First-principles data

Compound	Symmetry	Theory	Atomic volume [Å^3/atom]
BiSb3SeTe5	#8	MACE-MPA-0+D3(BJ) (machine-learned potential)	30.4